HSE06 hybrid DFT run on orthorhombic WTa2CN2 (Amm2, #38) finished: theoretical E_gap = 0.00 eV